DFT results

amorphous SiO$_{2}$ bearing 4.1 OH groups per square nanometer, C atom (in C12H28HfO4; bonded to H, O and 2 C; C-O 1.41 Å, C-C 1.52 Å; one of 3 alike) of reacted Hf(OiPr)4 (split into C9H21HfO3 (on O) and C3H7O (on Si)), 0.34 nm⁻² coverage | r2SCAN on r2SCAN+rVV10 geometries (remark: one small patch, and a learned potential made the glass; the surface is metastable, as it has a lower form; other products may be lower) | Bader charge of C (ground state): 0.59 e | Bader charge of C (with the core hole, counting its charge): -0.51 e | adsorbate's gain of Bader electrons with the core hole (which overstates the charge transfer): 0.08 | range of the initial-state C 1s shifts over the like atoms (highest less lowest): 0.50 eV
bromellite (BeO), Ag interstitial (Ag$_{i}$), in the most stable geometry along its diffusion pathway | DFT (r2SCAN) (remark: a rival form or path lies close; the supercell may bias an open shell's anisotropy; not checked against measurements) | lowest principal value of the elastic dipole (positive if it expands the crystal) (charge 0): 30.8 eV | middle principal value of the elastic dipole (positive if it expands the crystal) (charge 0): 31.2 eV | highest principal value of the elastic dipole (positive if it expands the crystal) (charge 0): 42.0 eV